| Formula | Space group | System | Method | Remark | Result |
|---|---|---|---|---|---|
| Mg$_{5}$Au$_{4}$Ge | P4/mmm, #123 | - | r²SCAN | - | density of states within about 0.2 eV of the Fermi energy 0.258 states/eV per atom |
| InSnSb | R3m, #160 | - | HSE | - | density of states within about 0.2 eV of the Fermi energy 0.379 states/eV per atom |
| V$_{3}$Ru$_{2}$Fe$_{2}$ | - | film, in (0001) orientation,, about 12 Å thick (on the ordered crystal's own axes), with Ni for the outermost Fe | GGA-PBEsol | - | density of states within about 0.2 eV of the Fermi energy 0.872 states/eV per atom; spin polarization P close to the Fermi level 13.10 %; largest single-site spin moment (m$_{max}$) 1.242 μB |
| Hf4InGaN2 | P-6m2 | - | HSE | - | density of states within about 0.2 eV of the Fermi energy 0.256 states/eV per atom |
| ScNi$_{2}$Cu$_{4}$ | I4/mmm, #139 | - | LDA | - | density of states within about 0.2 eV of the Fermi energy 0.565 states/eV per atom |
| CaLaSi$_{2}$ | Cmcm, #63 | - | optB86b-vdW | - | density of states within about 0.2 eV of the Fermi energy 0.552 states/eV per atom |
| Ta3VW4 | P4/mmm | (110) surface, 11.2 Å film | HSEsol | doubtful | density of states within about 0.2 eV of the Fermi energy 0.692 states/eV per atom |
| Cu$_{3}$Si$_{2}$ | R$\bar{3}$m, #166 | (0001)-oriented surface, 9.8 Å film | r²SCAN | - | density of states within about 0.2 eV of the Fermi energy 0.414 states/eV per atom |
| RhPt$_{2}$Al$_{4}$ | R$\bar{3}$m, #166 | (0001)-oriented surface, 13.7 Å film | HSE | - | density of states within about 0.2 eV of the Fermi energy 0.107 states/eV per atom |
| SrLaTeSe | R3m, #160 | (11$\bar{2}$0)-oriented surface, 11.0 Å film | HSE | - | density of states within about 0.2 eV of the Fermi energy 0.394 states/eV per atom |
| Au$_{6}$Cu$_{5}$In | P2/m, #10 | (001)-oriented surface, 6.6 Å film | GGA-PBEsol | doubtful | density of states within about 0.2 eV of the Fermi energy 0.461 states/eV per atom |
| MnGaGe | I4/mmm | (001) surface, 23.0 Å film | GGA-PBEsol | - | density of states within about 0.2 eV of the Fermi energy 0.650 states/eV per atom; spin polarization P close to the Fermi level -39.64 %; largest single-site spin moment (m$_{max}$) 2.029 μB |
| CrIr$_{2}$Zn | P4/mmm, #123 | (110)-oriented surface, 5.8 Å film | GGA-PBEsol | doubtful | density of states within about 0.2 eV of the Fermi energy 0.970 states/eV per atom; spin polarization P close to the Fermi level 22.20 %; largest single-site spin moment (m$_{max}$) 1.729 μB |
| NiAgZn$_{4}$ | C2/m, #12 | - | r²SCAN | - | density of states within about 0.2 eV of the Fermi energy 0.291 states/eV per atom |
| La$_{2}$Sc | R32, #155 | (10$\bar{1}$0)-oriented surface, 5.3 Å film | r2SCAN+SOC | - | density of states within about 0.2 eV of the Fermi energy 1.463 states/eV per atom |
| Ti$_{4}$VGa$_{5}$ | P4/mmm, #123 | (110)-oriented surface, 3.9 Å film | r²SCAN | - | density of states within about 0.2 eV of the Fermi energy 0.429 states/eV per atom; spin polarization P close to the Fermi level 39.16 %; largest single-site spin moment (m$_{max}$) 2.301 μB |